Simulation summary

* Ga3SbAs2 in P3m1, Pb(Ga) (next to 3 As and 1 Sb), with 16.7% lead: r2SCAN computed energy gap between occupied and unoccupied states 0.000 eV
* HfSeTe in P3m1, neutral Se vacancy, 27-atom cell: r2SCAN+D3(BJ) average outward displacement of the defect's nearest neighbors 0.359 Å, largest atomic shift in the host crystal 0.361 Å
* romarchite (tin(II) oxide), sheet, 2L: LDA valence band maximum below the vacuum level 4.6 eV [experimental value: SnO (P4/nmm): ionisation energy = 4.65 eV (film, p-type, measured in air, photoelectron spectroscopy in air)]
* PtNiGeSi (100) surface in Pmn21, 5.3-Å-thick slab: PBEsol workfunction 4.6 eV
* In5PAsSb3 (11-20) surface in R3m, 4.5-Å-thick slab: PBEsol mean distance to the closest neighbouring atom 2.643 Å, extent of the slab's atomic coordinates along the surface normal 3.142 Å, minimum nearest-neighbour distance 2.493 Å
* Al3PSbAs in Cm: r2SCAN mean separation ⟨d⟩ between arsenic and its 4 closest neighbors 2.491 Å, mean separation ⟨d⟩ between antimony and its 4 closest neighbors 2.611 Å
* Fe3CuCo4Mn4Ni4 in I4mm: PBE magnetic moment 2.0 Bohr magnetons per atom
* W2S3Se in Cm: HSE06@PBE computed energy gap 1.3 eV